1. CaYAs<sub>2</sub> in R-3m: r2SCAN volume 26 Å³/atom
2. Ti2V4O9 in P-3c1: r²SCAN+U volume 10 Å³/atom